DFT results

compound, symmetry, case, method, "nearest-neighbor distance of Zr at the dislocation core, charge state 0 [Å]", "net atomic charge of Zr at the dislocation core from Löwdin population analysis, charge state 0 [e]", lowest-energy site to core center distance (q = 0) [Å], "excess Voronoi volume of its most stable site in the clean dislocation core, for charge state 0 [%]"
Si, Fd-3m, "interstitial Zr at the Frank partial of interstitial type, Burgers vector 1/3⟨111⟩, line along ⟨110⟩, fault plane (111), core structure: 5/7 ring, with every atom fourfold, one defect per 15.4 Å of line", DFT (r2SCAN), 2.56, 0.38, 2.1, 5.1